Q: What does rev-vdW-DF2//r2SCAN+rVV10 give for the reaction OctSH → C8H17S* + H* (by S-H scission, opening one of the surface's Si-O bonds; OctSH = 1-octanethiol) on amorphous SiO2 with 4.1 OH per nm² (2.90 nm² cell) (remark: r2SCAN+rVV10 missed its lab check on barriers; a lower path may exist; one patch of a glass that a learned potential made; the slab has a lower form)?
A: The activation barrier from the adsorbed state is 1.75 eV and the transition-state energy relative to the separated reactants is 0.75 eV.